Task: estimate the optB86b-vdW on r2SCAN geometries result for In incorporated on the Al sublattice in cubic Mo3Al (Pm-3n, cubic) (chemical-potential range limited by precipitation of the pure elements or by vacancies forming spontaneously, without other compounds as competing phases) (remark: not checked against measurements).
Answer: solution energy (Mo-rich, In from bulk In) 0.75 eV and solution energy (Al-rich, In from bulk In) 1.66 eV

Task: estimate the PBEsol on HSE06 geometries result for F on N's site next to Mg on Ga's site in wurtzite GaN (P63mc) (charge 0, spin 1/2, about C1 symmetry, nucleus: Ga with 4 N at 1.94 to 1.95 Å, 3.15 Å from the atom with the most spin) (remark: this charge is never the stable one).
Answer: quadrupole coupling eQVzz/h of ⁶⁹Ga -3.64 MHz and net spin on the atom (in its Voronoi cell) 0.010 electrons

Q: What does r2SCAN-D4/SMD//B3LYP-D4 with no outer waters and a literature proton hydration energy give for the one-electron reduction of aqueous [WO2F(OH)(H2O)2] to [WOF(OH)3]⁻ and H2O (remark: the same calculation in ωB97M-V/SMD missed its lab check; the method's mean absolute error on like measurements is 0.26 V)?
A: The standard reduction potential vs SHE is -0.90 V.

Q: What does DFT-r2SCAN give for an In atom (with a share of the trapped electrons; neighbours O at 2.07, 2.07, 2.23 and 2.47 Å; nearest metal In at 2.84 Å; 1.63 Å from the defect) at an O vacancy with one H 2.1 Å away (charge -1; as H on metal; the missing O was bonded to 3 In; the metals nearest to the vacant site are In at 1.6 Å, In at 1.8 Å, In at 2.1 Å, In at 3.6 Å and In at 3.8 Å) in In2O3 with an amorphous structure (remark: not checked against measurements; a learned potential made the glass; it may ionize in a larger cell; metals trap two of the electrons, and in HSE06 such forms are almost never as stable as charge +1; without the cell's charged background, about 0.2 eV higher per unit of positive charge; with the core hole its sign may differ)?
A: The initial-state In 1s binding-energy shift (relative to its element's mean in the defect-free film) is 0.16 eV and the initial-state In 1s binding-energy shift (relative to the same atom without the defect) is 0.34 eV.

Task: estimate the DFT-r2SCAN result for an O atom (bonded to 1 Ga and 2 Zn; 3.45 Å from the defect) at interstitial H (charge -1; as H on metal; nearest metals Zn at 1.6 Å, Zn at 1.7 Å, Zn at 2.0 Å, Zn at 2.7 Å and Zn at 3.4 Å) in amorphous Ga-Zn oxide (Ga:Zn = 1:2) (remark: such values missed their lab check; a learned potential made the glass; usually not the lowest form at this charge).
Answer: quadrupole coupling C_Q of ¹⁷O 4.52 MHz and field-gradient asymmetry η 0.70

Task: estimate the transition-state theory with Eckart tunneling on ωB97M-V//ωB97X-D3(BJ) result for the reaction of MoO2(NH2)Br with NH3 to form MoO2(NH2)2 and HBr in the gas phase (remark: this method missed its lab check on rates).
Answer: log10 of the rate constant in cm³ molecule⁻¹ s⁻¹ (100 °C, high-pressure limit) -21.6, log10 of the rate constant in cm³ molecule⁻¹ s⁻¹ (200 °C, high-pressure limit) -19.8, log10 of the rate constant in cm³ molecule⁻¹ s⁻¹ (300 °C, high-pressure limit) -18.7 and log10 of the rate constant in cm³ molecule⁻¹ s⁻¹ (400 °C, high-pressure limit) -17.9

Task: estimate the DFT-r2SCAN result for Ba on Hf's site next to a vacancy of O in monoclinic HfO2 (P21/c) (in its lowest form at each charge) (remark: not checked against measurements).
Answer: relaxation volume (charge 0) 8.2 Å³, slope of the formation energy with tensile biaxial strain in the (001) plane (charge 0) -205 meV/% and slope of the formation energy with tensile strain under uniaxial stress along [100] (charge 0) -1 meV/%

Task: estimate the HSE06 on r2SCAN geometries result for a Zn atom (neighbours O at 1.96, 2.06, 2.12 and 2.22 Å; H at 1.73 Å; nearest metal In at 2.87 Å; 1.73 Å from the defect) at an O vacancy with one H 2.3 Å away (charge 0; as H on metal; the missing O was bonded to 2 In and 1 Ga; the metals nearest to the vacant site are Ga at 1.6 Å, In at 1.9 Å, In at 3.3 Å, In at 3.4 Å and Ga at 3.6 Å) in a-InGaZnO (In:Ga:Zn = 2:3:1) (remark: not checked against measurements; a learned potential made the glass; the isotropic part lacks core polarization; this form is never the stable one in HSE06).
Answer: isotropic ⁶⁷Zn hyperfine coupling 7.6 MHz, principal ⁶⁷Zn hyperfine value (smallest in size) 6.9 MHz, principal ⁶⁷Zn hyperfine value (middle in size) 7.2 MHz and principal ⁶⁷Zn hyperfine value (largest in size) 8.7 MHz

Q: What does TASK on r2SCAN+rVV10 geometries give for a wurtzite AlN(0001) thin-film capacitor with its top and bottom Pt(111) electrodes shorted together (8 cation planes thick, fcc Pt strained to fit the film, abrupt single-domain model, with 2/3 N added for each outermost cation at its top interface, polarized away from the top interface) (remark: the same calculation in HSE06 missed its lab check; an electrode reconstructed)?
A: The electron barrier (interface that the polarization points away from) is 4.67 eV, the electron barrier (interface that the polarization points toward) is 4.41 eV, the hole barrier (interface that the polarization points away from) is 1.33 eV and the hole barrier (interface that the polarization points toward) is 1.59 eV.

Task: estimate the PBEsol on r2SCAN+rVV10 geometries result for a shorted capacitor of polar (Pca21) Hf0.5Zr0.5O2 (001) between N-ended ZrN(111) electrodes (8 cation planes thick, ordered alloy, rock-salt ZrN strained to fit the film, abrupt single-domain model, polarization counted from cubic fluorite) (remark: the same calculation in HSE06 missed its lab check; the electrode is strained by up to 6.7%; an electrode reconstructed).
Answer: electron barrier (interface that the polarization points away from) 0.60 eV, electron barrier (interface that the polarization points toward) 1.07 eV, hole barrier (interface that the polarization points away from) 3.47 eV and hole barrier (interface that the polarization points toward) 3.00 eV

Q: What does optB86b-vdW on r2SCAN geometries give for vacancy-assisted Ru migration in cubic OsAl (Pm-3m, cubic) (substituting for Os, as a complex with a vacant Os site) (remark: not checked against measurements; an upper bound; activation energies built on it missed their lab check)?
A: The migration barrier (in all three dimensions) is 2.78 eV and the top of the highest hop in which the guest moves (above the lowest guest-vacancy pair) is 2.38 eV.

Q: What does LAK on r2SCAN geometries give for an O atom (bonded to 2 Ga and 1 Zn; 2.43 Å from the defect) at interstitial H (charge -1; as a hydroxyl; nearest metals Ga at 2.4 Å, Zn at 2.4 Å, Zn at 2.8 Å, Zn at 3.0 Å and Zn at 3.1 Å) in gallium zinc oxide (amorphous, 1 Ga per 5 Zn) (remark: such values missed their lab check; a learned potential made the glass; metals trap two of the electrons, and in HSE06 such forms are almost never as stable as charge +1; includes a lasting rearrangement of the glass)?
A: The quadrupole coupling C_Q of ¹⁷O is 4.88 MHz.

Q: What does HISS give for a complex of B incorporated on the Al sublattice and a N monovacancy in AlN (total magnetic moment 0 μB for q = +3 and 1 μB for q = +2) (remark: such barriers missed their lab check, and real ones can be far lower)?
A: The Marcus capture barrier (electron capture at charge +3) is 2.03 eV, the classical capture barrier from the configuration-coordinate curves (hole capture at charge +2) is 0.04 eV and the Marcus capture barrier (hole capture at charge +2) is 0.04 eV.

Q: What does r2SCAN+rVV10 give for the reaction CH3* + H* → CH4(g) (recombinative desorption) at facing atoms of two dimer rows (Ge-CH3 and Ge-H) on otherwise clean Si(001)-2×1 (2.36 nm² cell) (remark: a bare dimer is flat rather than buckled in some state)?
A: The C-H distance at the transition state (a bond that the reaction forms) is 1.44 Å, the Ge-C distance at the transition state (a bond that the reaction breaks) is 2.46 Å, the Ge-H distance at the transition state (a bond that the reaction breaks) is 1.81 Å and the lower bound on the transition state's imaginary frequency is 1173 cm-1.

Task: estimate the rev-vdW-DF2//r2SCAN+rVV10 result for the reaction O-InMe2* + tBuOH → O-InMe(OtBu)* + CH4 (co-reactant's ligand exchange; following O-H* + InMe3 → O-InMe2* + CH4; the grafted In is bonded to one O and one OH of the surface) on (101) face of α-cristobalite (SiO2) bearing 4.9 single silanols (≡Si–OH) per square nanometre (periodic cell with a 1.63 nm² cross section) (remark: r2SCAN+rVV10 missed its lab check on barriers).
Answer: activation barrier (from the adsorbed state) 1.25 eV, transition-state energy (relative to the separated reactants) 0.28 eV and reverse barrier (from the adsorbed products) 1.48 eV

Q: What does PBE0-D3(BJ)/SMD//B3LYP-D4 with no outer waters give for the aqueous conversion of [CeCl2(OH)(H2O)4]⁺ (pentagonal bipyramidal, singlet) to [CeCl2(OH)(H2O)3]⁺ (octahedral, singlet) (mass-balanced with liquid-phase water) (remark: not checked against measurements)?
A: The standard Gibbs energy change at 25 °C is 14.0 kJ/mol.

Task: estimate the r2SCAN+rVV10 result for acetylacetone (enol) adsorbed on Si(111), with one F on each top Si atom (0.87 intact molecules per nm²) (remark: an idealized termination).
Answer: shortest nonbonded distance from adsorbate H to surface F 2.27 Å

Task: estimate the DFT-r2SCAN result for N on O's site next to Nb on Sn's site in rutile SnO2 (P42/mnm) (in its lowest form at each charge) (remark: the pair may not be bound; not checked against measurements).
Answer: relaxation volume (charge +1, Fermi level at the valence band top) 1.1 Å³ and relaxation volume (charge +1, Fermi level at the conduction band bottom) 9.7 Å³

Task: estimate the r2SCAN ΔSCF result for the nearest metal to an H on metal at interstitial H (charge -1) in amorphous In-Ga oxide (In:Ga = 1:1) (remark: not checked against measurements; a learned potential made the glass; without the cell's charged background, about 0.2 eV higher per unit of positive charge; some sites include a lasting rearrangement of the glass; most sites probably have a lower form).
Answer: core-level Ga 2p binding-energy shift (relative to its element's mean in the defect-free film, mean over 20 sites where that is Ga) -0.31 eV, core-level Ga 2p binding-energy shift (relative to its element's mean in the defect-free film, lowest of 20 sites where that is Ga) -0.65 eV, core-level Ga 2p binding-energy shift (relative to its element's mean in the defect-free film, highest of 20 sites where that is Ga) 0.12 eV, core-level Ga 2p binding-energy shift (relative to its element's mean in the defect-free film, mean over the 7 sites where it's bonded to 3 O and 1 H) -0.19 eV, core-level Ga 2p binding-energy shift (relative to its element's mean in the defect-free film, mean over the 12 sites where it's bonded to 4 O and 1 H) -0.36 eV and core-level In 3d binding-energy shift (relative to its element's mean in the defect-free film, mean over 12 sites where that is In) -0.24 eV

Task: estimate the r2SCAN-D4/SMD//B3LYP-D4 result for the aqueous cleavage of the Si-Ge bond of Si(OH)3-GeH3 (a cluster model of SiGe) by acid hydrolysis with H3O⁺ (3 further explicit waters, etchant at 1 mol/L, associative path) (remark: this method missed its lab check; in ωB97M-V/SMD it lies below a neighboring minimum, so is no barrier from that side; probably too high, as the hydronium must stay beside the bond).
Answer: Gibbs energy of the third transition state relative to the separated reactants (3 H transfers, 25 °C) 78.7 kJ/mol

Task: estimate the DFT (LDA) result for 2L MoSSe (SMoSe–SeMoS, AbA BcB stacking) (4 GPa pressure applied perpendicular to the layers, first letter is the lowest site, anion sites in capitals) (remark: not checked against measurements).
Answer: valence band maximum relative to the vacuum above -5.853 eV and conduction band minimum relative to the vacuum above -4.832 eV

Task: estimate the DFT-HSE06 result for Ga vacancy near the pseudomorphic Al0.5Ga0.5N/GaN(0001) interface (1.6 Å deep in GaN from interface 2, the N-polar (000-1) face of GaN in contact with Al0.5Ga0.5N, 4-fold N coordinated) (remark: one site in one model; a broken-symmetry spin state; this method missed its lab check).
Answer: effective correlation energy U (charge 0) 0.65 eV

Task: estimate the optB88-vdW//rev-vdW-DF2 result for bond cleavage in HCOOH* yielding CHOH* and O* on the (10-15) facet of Ru after preadsorption of 1.8 C5H4Et per nm² (simulation cell of 1.69 nm² in the surface plane) (remark: the same calculation in rev-vdW-DF2 missed its lab check on clean surfaces' barriers; any barrier to entering the layer is left out).
Answer: energy of the transition state relative to the gas-phase reactant -0.51 eV

Task: estimate the r2SCAN+rVV10//rev-vdW-DF2 result for Pt(cyclo[C(CH2)CHCHCHCH]) adsorbed on Pt(111) (remark: the same calculation in rev-vdW-DF2 missed its lab check; an adsorbate's ring lies on the surface, and has nearly left its metal).
Answer: formation energy (against Pt(s), CH4(g) and H2(g)) 6.19 eV

Q: What does HSE06 on r2SCAN geometries give for an O atom (bonded to 1 In and 2 Zn; 3.36 Å from the defect) at an O vacancy (charge 0; the missing O was bonded to 1 In and 2 Zn; nearest metals Zn at 1.4 Å, Zn at 1.7 Å, In at 1.9 Å, Zn at 3.4 Å and Zn at 3.5 Å) in indium zinc oxide (amorphous, 1 In per 1 Zn) (remark: such values missed their lab check; a learned potential made the glass)?
A: The quadrupole coupling C_Q of ¹⁷O is 4.60 MHz.

Task: estimate the ωB97X-D3(BJ) result for the product complex of the gas-phase protolysis Ni(CH2CHCH2)Cp + HBr → Ni(CH2CHCH2)Br + CpH (in the singlet electronic state).
Answer: H-C distance (bond that the reaction forms) 1.10 Å and H-C Mayer bond order (bond that the reaction forms) 0.91

Task: estimate the r2SCAN+rVV10 result for the reaction Cu* + Cl* + 2 NMe3(g) → Cu vacancy + CuCl(NMe3)2(g) at a top Cu atom (originally bonded to 3 Cl) on CuCl (110) surface (lateral cell area of 1.60 nm²) (remark: not checked against measurements; the whole slab distorted, so it may not be the real surface).
Answer: overall reaction energy per atom removed 0.46 eV

Q: What does ωB97M-V/SMD//B3LYP-D4 with no outer waters give for [Pt(C2H6NO)(OH)3(H2O)] in aqueous solution (octahedral, singlet, ligand bound by 1 alcohol O and 1 amine N; ligand, in any protonation state: ethanolamine)?
A: The intrinsic atomic orbital charge on Pt is 1.68 e, the intrinsic atomic orbital charge on the ethanolamine ligand is -0.12 e, the mean intrinsic atomic orbital charge per hydroxide ligand is -0.58 e, the intrinsic atomic orbital charge on the water ligand is 0.20 e and the intrinsic atomic orbital charge on the most positive H is 0.443 e.

Q: What does transition-state theory on r2SCAN+rVV10 give for the reaction Si-O + H2S → Si-SH + H-O of one molecule with one Si-O bond in non-crystalline silicon oxycarbide containing 9 atom % C but no H (simulation cell Si42C10O64) (attack on Si bonded to 4 O, cleaving one typical 1.63 Å bond to O that bridges 2 Si at 134°) (remark: not checked against measurements; the glass is a bond-switching model; no tunnelling or back reaction)?
A: The log10 of the prefactor in s⁻¹ (including the zero-point term, 25 °C) is 11.2, the log10 of the rate constant in s⁻¹ (once the molecule is beside the bond, 400 °C) is -11.2, the log10 of the rate per bond in s⁻¹ (in equilibrium with the gas at 1 bar, 400 °C) is -13.9, the log10 of the prefactor in s⁻¹ (including the zero-point term, 400 °C) is 10.7, the log10 of the rate constant in s⁻¹ (once the molecule is beside the bond, 900 °C) is -2.0 and the log10 of the rate per bond in s⁻¹ (in equilibrium with the gas at 1 bar, 900 °C) is -5.8.

Q: What does DFT-PBEsol give for antipolar orthorhombic (Pbca) ZrO2 with Y on 12.5% of the cation sites and compensating vacancies on 3.12% of the O sites (clamped to the polar phase's (111) plane at 0% biaxial strain, in its own lowest orientation, one quasi-random Zr28Y4O62 cell) (remark: not checked against measurements; a more distorted form of the stress-free polar phase is lower)?
A: The energy relative to the polar Pca21 film is -16.4 meV per formula unit.

Q: What does B3LYP-D4/C-PCM give for Ge–O scission by HF2⁻(aq) in the Ge(OH)3-OSiH3 cluster representing the oxide of SiGe (explicit solvation by 2 further H2O, 1 mol dm⁻³ etchant, by an associative mechanism) (remark: this method missed its lab check)?
A: The Gibbs energy rise at 25 °C (between the two points that set ωB97M-V's barrier) is 39.2 kJ/mol.

Task: estimate the PBEsol on r2SCAN geometries result for Zn incorporated on the Ta sublattice in hexagonal TaN (P-6m2, hexagonal) (chemical-potential range limited by precipitation of the pure elements or by vacancies forming spontaneously, without other compounds as competing phases) (remark: not checked against measurements).
Answer: solution energy (Ta-rich, Zn from bulk Zn) 4.10 eV and solution energy (N-rich, Zn from bulk Zn) 1.43 eV